First-principles data

ordered Si₀.₈₇₅Ge₀.₁₂₅ in I4̄2m by r²SCAN → shear modulus (Hill average) 67.96 GPa, Young's modulus (Hill average) 164.4 GPa, elastic constant C11 164.0 GPa, elastic constant C12 59.75 GPa, elastic constant C13 59.66 GPa
Bi3ScS3Te3 in Pm by rVV10 → shear modulus (Hill average) 18.40 GPa, Young's modulus (Hill average) 46.36 GPa, Poisson's ratio (Hill average) 0.260
Y₂O₃ in R3̄c by PET-OMAD-S (machine-learned potential) → shear modulus (Hill average) 83.66 GPa, Young's modulus (Hill average) 210.4 GPa, elastic constant C11 273.8 GPa, elastic constant C12 142.1 GPa, elastic constant C13 60.78 GPa, elastic constant C33 245.0 GPa [expt.: Y2O3 (Ia-3): shear modulus 67 GPa, Young's modulus 171.91 GPa (ceramic, dynamic elastic sphere resonance)]
HfTa2W3 in P-3m1 by PET-OMat-S (machine-learned potential) → shear modulus (Hill average) 52.12 GPa, Young's modulus (Hill average) 144.4 GPa, elastic constant C11 275.5 GPa, elastic constant C12 176.8 GPa, elastic constant C13 175.5 GPa, elastic constant C33 285.6 GPa
YRhH6 in R-3m by PET-MAD-S 1.6 (machine-learned potential) → shear modulus (Hill average) 35.30 GPa, Young's modulus (Hill average) 90.62 GPa, elastic constant C11 131.2 GPa, elastic constant C12 34.49 GPa, elastic constant C13 38.99 GPa, elastic constant C33 141.2 GPa
Mo₃Ru₂Cu in P4/mmm by PET-MAD-S 1.6 (machine-learned potential) → shear modulus (Hill average) 82.91 GPa, Young's modulus (Hill average) 221.1 GPa, elastic constant C11 372.4 GPa, elastic constant C12 113.8 GPa, elastic constant C13 189.6 GPa, elastic constant C33 267.4 GPa
ordered Mg₀.₈Zn₀.₂S₀.₄Te₀.₄Se₀.₂ in Cm by MACE-MPA-0 (machine-learned potential) → shear modulus (Hill average) 17.53 GPa, Young's modulus (Hill average) 46.53 GPa, highest zone-centre vibration of the computed cell 338.1 cm⁻¹, energy of mixing from Mg4ZnS2Se3 and Mg4ZnS2Te3 in the Imm2 structure -0.230 meV/atom, Poisson's ratio (Hill average) 0.327, longitudinal speed of sound in a polycrystal 4.482 km/s
Re₅Ga in Cmmm by MACE-MPA-0 (machine-learned potential) → shear modulus (Hill average) 37.72 GPa, Young's modulus (Hill average) 108.0 GPa, Poisson's ratio (Hill average) 0.432, longitudinal speed of sound in a polycrystal 4.129 km/s, transverse speed of sound in a polycrystal 1.432 km/s, elastic Debye temperature 196.3 K
Mg₂AgAl in P6₃/mmc by PET-OMat-S (machine-learned potential) → shear modulus (Hill average) 33.28 GPa, Young's modulus (Hill average) 83.88 GPa, elastic constant C11 118.6 GPa, elastic constant C12 53.25 GPa, elastic constant C13 20.20 GPa, elastic constant C33 106.9 GPa
ordered AlP₀.₅As₀.₂₅Sb₀.₂₅ in R3m by PBEsol → shear modulus (Hill average) 38.33 GPa, Young's modulus (Hill average) 97.65 GPa, elastic constant C11 129.7 GPa, elastic constant C12 45.32 GPa, elastic constant C13 38.71 GPa
ZnGa₂SnN₄ in I4̄2m by PET-OMat-S (machine-learned potential) → shear modulus (Hill average) 84.06 GPa, Young's modulus (Hill average) 211.5 GPa, elastic constant C11 209.9 GPa, elastic constant C12 110.6 GPa, elastic constant C13 112.7 GPa, elastic constant C33 221.7 GPa
BeCd₄Te₅ in I4̄ by PET-OMat-S (machine-learned potential) → shear modulus (Hill average) 16.54 GPa, Young's modulus (Hill average) 43.36 GPa, elastic constant C11 55.93 GPa, elastic constant C12 26.71 GPa, elastic constant C13 31.39 GPa, elastic constant C33 53.81 GPa
YHfPt₄Zn₂ in P6̄m2 by PET-OMat-S (machine-learned potential) → shear modulus (Hill average) 46.97 GPa, Young's modulus (Hill average) 126.6 GPa, elastic constant C11 213.5 GPa, elastic constant C12 115.6 GPa, elastic constant C13 93.82 GPa, elastic constant C33 211.5 GPa
Cs₂Hg₃Hf₂S₈ in P1̄ by MACE-MPA-0 (machine-learned potential) → shear modulus (Hill average) 5.92 GPa, Young's modulus (Hill average) 14.86 GPa, Poisson's ratio (Hill average) 0.256, longitudinal speed of sound in a polycrystal 1.883 km/s, transverse speed of sound in a polycrystal 1.078 km/s, elastic Debye temperature 112.1 K
Li3WO3F3 in R3 by PET-OMat-S+D3(BJ) (machine-learned potential) → shear modulus (Hill average) 32.59 GPa, Young's modulus (Hill average) 83.92 GPa, elastic constant C11 122.6 GPa, elastic constant C12 36.92 GPa, elastic constant C13 38.56 GPa, elastic constant C33 119.4 GPa
W2TiMoSe8 in P3m1 by rVV10 → shear modulus (Hill average) 27.49 GPa, Young's modulus (Hill average) 69.28 GPa, elastic constant C11 152.9 GPa, elastic constant C12 42.07 GPa, elastic constant C13 13.74 GPa, elastic constant C33 54.01 GPa
ordered Cu₂ZrSe₁.₅S₁.₅ in Cm by PBEsol → shear modulus (Hill average) 22.86 GPa, Young's modulus (Hill average) 60.27 GPa, highest zone-centre vibration of the computed cell 361.9 cm⁻¹, energy of mixing from Cu2ZrS3 and Cu2ZrSe3 in the C2/m structure 9.483 meV/atom, Poisson's ratio (Hill average) 0.318, longitudinal speed of sound in a polycrystal 3.943 km/s
RuPtAgAl₃ in Amm2 by PET-MAD-S 1.6 (machine-learned potential) → shear modulus (Hill average) 64.85 GPa, Young's modulus (Hill average) 170.7 GPa, Poisson's ratio (Hill average) 0.316, longitudinal speed of sound in a polycrystal 5.166 km/s, transverse speed of sound in a polycrystal 2.679 km/s, elastic Debye temperature 363.1 K
Au₂InO₄ in I4₁/a by SevenNet-0 (machine-learned potential) (remark: doubtful: the cell is unstable against strain in DFT) → shear modulus (Hill average) 42.24 GPa, Young's modulus (Hill average) 113.9 GPa, elastic constant C11 205.4 GPa, elastic constant C12 107.6 GPa, elastic constant C13 85.12 GPa, elastic constant C33 172.0 GPa
GaAl₂SbAs₂ in Imm2 by PBEsol → shear modulus (Hill average) 36.33 GPa, Young's modulus (Hill average) 91.75 GPa, Poisson's ratio (Hill average) 0.263, Vickers hardness (empirical estimate) 5.486 GPa, longitudinal speed of sound in a polycrystal 5.056 km/s
PbHg₂MgTe₂S₂ in C2 by PET-MAD-S 1.6 (machine-learned potential) → shear modulus (Hill average) 9.54 GPa, Young's modulus (Hill average) 26.17 GPa, highest zone-centre vibration of the computed cell 323.8 cm⁻¹, Poisson's ratio (Hill average) 0.372, longitudinal speed of sound in a polycrystal 2.718 km/s, transverse speed of sound in a polycrystal 1.228 km/s
Pt₄Pd₄ZnAg in C2/m by PET-MAD-S 1.6 (machine-learned potential) → shear modulus (Hill average) 42.88 GPa, Young's modulus (Hill average) 119.1 GPa, highest zone-centre vibration of the computed cell 210.2 cm⁻¹, energy of mixing from Pt2Pd2Zn and Pt2Pd2Ag in the Immm structure 6.521 meV/atom, Poisson's ratio (Hill average) 0.389, longitudinal speed of sound in a polycrystal 3.950 km/s
BiInSe₃ in P2₁/m by PET-OMat-S (machine-learned potential) → shear modulus (Hill average) 10.96 GPa, Young's modulus (Hill average) 29.28 GPa, highest zone-centre vibration of the computed cell 189.6 cm⁻¹, Poisson's ratio (Hill average) 0.335, longitudinal speed of sound in a polycrystal 2.645 km/s, transverse speed of sound in a polycrystal 1.317 km/s
ordered Ba₀.₂Ca₀.₈O in C2/m by rigid-ion Morse (force field) → shear modulus (Hill average) 52.38 GPa, Young's modulus (Hill average) 133.1 GPa, highest zone-centre vibration of the computed cell 534.3 cm⁻¹, Poisson's ratio (Hill average) 0.271, longitudinal speed of sound in a polycrystal 6.283 km/s, transverse speed of sound in a polycrystal 3.524 km/s
ordered InSe₀.₂₅S₀.₇₅ in Pm by rVV10 → shear modulus (Hill average) 14.19 GPa, Young's modulus (Hill average) 36.81 GPa, highest zone-centre vibration of the computed cell 284.3 cm⁻¹, energy of mixing from InS and InSe in the R-3m structure 3.170 meV/atom, Poisson's ratio (Hill average) 0.297
In10PN in P2/m by PET-OMAD-S (machine-learned potential) → shear modulus (Hill average) 10.92 GPa, Young's modulus (Hill average) 30.34 GPa, Poisson's ratio (Hill average) 0.389, longitudinal speed of sound in a polycrystal 2.920 km/s, transverse speed of sound in a polycrystal 1.244 km/s, elastic Debye temperature 146.3 K
ordered Al₀.₂₅In₀.₇₅P₀.₂₅As₀.₂₅Sb₀.₅ in Cm by PBEsol → shear modulus (Hill average) 25.96 GPa, Young's modulus (Hill average) 67.04 GPa, highest zone-centre vibration of the computed cell 371.2 cm⁻¹, energy of mixing from In4PAsSb2 and Al4PAsSb2 in the I-42m structure 1.441 meV/atom, Poisson's ratio (Hill average) 0.291, Vickers hardness (empirical estimate) 3.920 GPa
Ga₇As₆P in I4̄m2 by PET-MAD-S 1.6+D3(BJ) (machine-learned potential) → shear modulus (Hill average) 42.17 GPa, Young's modulus (Hill average) 104.6 GPa, elastic constant C11 131.6 GPa, elastic constant C12 21.84 GPa, elastic constant C13 47.98 GPa, elastic constant C33 105.5 GPa
AgAlO2 in I-42d by PBEsol → shear modulus (Hill average) 14.62 GPa, Young's modulus (Hill average) 42.25 GPa, energy relative to the R-3m structure 138.2 meV/atom, Poisson's ratio (Hill average) 0.445, longitudinal speed of sound in a polycrystal 5.158 km/s
InAl₂P₂Sb in Cm by PBEsol → shear modulus (Hill average) 34.90 GPa, Young's modulus (Hill average) 89.34 GPa, Poisson's ratio (Hill average) 0.280, Vickers hardness (empirical estimate) 5.269 GPa, longitudinal speed of sound in a polycrystal 5.371 km/s
MgSO₄ in Pmn2₁ by PET-OMAD-S (machine-learned potential) → shear modulus (Hill average) 45.84 GPa, Young's modulus (Hill average) 114.7 GPa, energy relative to the Cmcm structure 29.62 meV/atom, Poisson's ratio (Hill average) 0.251, longitudinal speed of sound in a polycrystal 6.671 km/s, transverse speed of sound in a polycrystal 3.848 km/s
Hf3Ti6CN2 in C2/m by PET-OMat-S (machine-learned potential) → shear modulus (Hill average) 72.05 GPa, Young's modulus (Hill average) 183.4 GPa, highest zone-centre vibration of the computed cell 649.8 cm⁻¹, Poisson's ratio (Hill average) 0.273, longitudinal speed of sound in a polycrystal 5.408 km/s, transverse speed of sound in a polycrystal 3.023 km/s